DFT results

Task: estimate the r²SCAN+SOC result for the (0001) surface of Rh3Ga2Al2 in R-3m (13.5 Å film).
Answer: surface energy 1.27 J/m²

Task: estimate the MS1 result for the InGeGaTe<sub>3</sub>(11-20) surface in P3m1 (8.4 Å thick).
Answer: work function 4.51 eV

Task: estimate the r²SCAN result for the BaSrGe<sub>2</sub>(010) surface in Pmc2<sub>1</sub> (12.5 Å thick).
Answer: density of states within about 0.2 eV of the Fermi level 0.654 states/eV per atom

Q: What does GGA-PBEsol give for the Sc<sub>6</sub>WSb<sub>2</sub>(10-10) surface in P-62m (6.5 Å thick)?
A: The surface energy is 1.11 J/m².

Task: estimate the HSE06 result for In substituting for Sc (site 3 of 3) in Sc5Ti3N8 in R-3m (1 in 10).
Answer: density of states within about 0.4 eV of the Fermi level 0.217 states/eV per atom

Q: What does LDA give for a neutral F interstitial in Ag<sub>2</sub>HgSe<sub>2</sub> in C2/m (35-atom supercell, referenced to the pure elements) (remark: doubtful: it includes the strain energy of another functional's geometry)?
A: The formation energy is -1.98 eV.

Task: estimate the r²SCAN result for AgCuGa2Se4 in I-4.
Answer: bulk modulus 64 GPa

Task: estimate the r²SCAN result for the MoRhP(010) surface in Pnma (3.9 Å thick).
Answer: mean distance to the nearest neighbour 2.341 Å, distance between the film's outermost nuclei 2.621 Å and shortest distance between two atoms 2.302 Å

Task: estimate the mBEEF result for Ba<sub>2</sub>MgPtO<sub>6</sub> in Fm-3m.
Answer: density of states within about 0.4 eV of the Fermi level 0.647 states/eV per atom

Task: estimate the LDA result for the ZrNiSi<sub>2</sub>(001) surface in Cmcm (9.6 Å thick).
Answer: work function 4.69 eV

Q: What does SevenNet-0 (machine-learned potential) give for Co<sub>2</sub>Ni<sub>2</sub>InSb in P-6m2 (remark: not the ground state)?
A: The lowest optical phonon at the zone centre (negative if imaginary) is -63.64 cm⁻¹.

Task: estimate the HISS result for the BaCo<sub>2</sub>F<sub>6</sub>(11-20) surface in P-31m (10.6 Å thick) (remark: doubtful: it includes the strain energy of another functional's geometry).
Answer: surface energy 0.51 J/m²

Q: What does GGA-PBEsol give for a substitutional Sn impurity at the Ti site (site 1 of 3) in Hf<sub>4</sub>Ti<sub>3</sub>CN<sub>6</sub> in R3m (dopant: Sn, 16.7%)?
A: The density of states within about 0.4 eV of the Fermi level is 0.298 states/eV per atom.

Task: estimate the GGA-PBEsol result for a neutral S vacancy in PdSnS in P2<sub>1</sub>3 (24-atom supercell, referenced to the pure elements).
Answer: formation energy 2.21 eV

Task: estimate the LDA result for the rubidium silver bismuth chloride(100) surface in I4/m (14.6 Å thick).
Answer: calculated smallest direct gap 2.305 eV

Q: What does LDA give for the (100) surface of Ag2HgSI2 in Cmc21 (20.3 Å film)?
A: The ionization potential is 6.02 eV.

Q: What does PET-OMAD-S (machine-learned potential) give for the SrRhGa(101) surface in P4/nmm (15.0 Å thick)?
A: The surface energy is 0.85 J/m².

Q: What does HSE06 give for the (010) surface of Ta5Cr in Cmmm (13.6 Å film)?
A: The density of states within about 0.2 eV of the Fermi level is 0.936 states/eV per atom.

Task: estimate the MACE-MPA-0 (machine-learned potential) result for Mn4Co5Cu3Al4 in P-43m.
Answer: transverse speed of sound in a polycrystal 3.133 km/s and elastic Debye temperature 453.4 K

Q: What does GGA-PBEsol give for the Li<sub>2</sub>CaAg<sub>2</sub>P<sub>2</sub>(11-20) surface in R-3m (10.6 Å thick) (remark: doubtful: the gap is so narrow that the bands may be crossed or inverted)?
A: The calculated smallest direct gap is 0.093 eV.

Q: What does HSE06 give for HfAu<sub>4</sub>Ga in Cmmm (remark: doubtful: it includes the strain energy of another functional's geometry)?
A: The formation energy is -0.39 eV per atom.

Task: estimate the HSE06 result for B4P2AsSb in Pmm2.
Answer: calculated widest gap near the Fermi level 1.320 eV and calculated gap between filled and empty levels 1.320 eV

Task: estimate the GGA-PBEsol result for the MgBiO<sub>3</sub>(11-20) surface in R-3 (8.4 Å thick).
Answer: ionization potential 6.05 eV

Task: estimate the r²SCAN result for the (001) surface of Mn5Ga6 in Immm (11.8 Å film).
Answer: work function 4.38 eV

Task: estimate the r²SCAN result for neutral Cr on the Pt site (next to 4 Cr and 8 Pt) in CrPt<sub>6</sub>Au in P4/mmm (32-atom simulation cell) (remark: doubtful).
Answer: net spin moment of the cell 13.32 μB

Task: estimate the r²SCAN result for a neutral W vacancy (site 2 of 2) in W<sub>4</sub>Mo<sub>3</sub> in C2/m (28-atom simulation cell).
Answer: mean outward shift of the defect site's first shell of neighbours -0.017 Å and largest shift of a host atom 0.032 Å

Task: estimate the HSE06 result for the Ga<sub>2</sub>BN<sub>2</sub>P(100) surface in Imm2 (4.8 Å thick).
Answer: calculated smallest direct gap 1.706 eV

Task: estimate the HSE06 result for a substitutional Hf impurity at the Sc site in ScCuIn in P6<sub>3</sub>/mmc (1-in-12 replacement).
Answer: substitution energy 0.78 eV

Q: What does N12 give for NiGe<sub>4</sub> in P4/nbm (remark: doubtful)?
A: The density of states within about 0.2 eV of the Fermi level is 0.366 states/eV per atom.

Q: What does GGA-PBEsol give for the Ti<sub>2</sub>Cu<sub>3</sub>Si(10-10) surface in P6<sub>3</sub>/mmc (8.4 Å thick)?
A: The work function is 4.11 eV.

Task: estimate the HISS result for a thin film exposing the (100) face of SrSiAs<sub>2</sub>O<sub>8</sub> (roughly 12 angstroms thick, using the ordered phase's crystallographic axes, outermost oxygen atoms replaced by selenium).
Answer: calculated band gap 0.18 eV

Q: What does optPBE-vdW give for a substitutional Se impurity at the O site (6-fold site) in SrCu<sub>2</sub>O<sub>3</sub> in Cmmm (1-in-18 replacement) (remark: doubtful: it includes the strain energy of another functional's geometry)?
A: The substitution energy is 3.86 eV.